Calculations on Hg5ZnS4Te2 [P3m1] with Stillinger-Weber (force field) yield a C44 of 17.86 GPa, a VRH Poisson's ratio of 0.367, a longitudinal wave velocity of the polycrystalline aggregate of 3.447 km s⁻¹, a transverse wave speed cT in a polycrystalline solid of 1.580 km s⁻¹ and a Debye temperature ΘD from the average sound velocity of 178.0 K.
Calculations on NiCuCo4W2 [P4/nmm] with MACE-MPA-0 (machine-learned potential) yield a C44 of 151.6 GPa, a VRH Poisson's ratio of 0.302, a longitudinal wave velocity of the polycrystalline aggregate of 5.691 km s⁻¹, a transverse wave speed cT in a polycrystalline solid of 3.033 km s⁻¹ and a Debye temperature ΘD from the average sound velocity of 442.4 K.